Simulation summary

tetragonal strontium hafnate
functional: DFT (PBEsol)
remark: without LO-TO splitting
highest Γ-point phonon frequency: 827 1/cm

hexagonal VTa2N3 (P-6, #174), under biaxial strain of -2.25% in the (0001) plane
functional: DFT (PBEsol)
E_strain: 23.64 meV per atom
direction-averaged in-plane stress σip (positive for tension): -16.45 GPa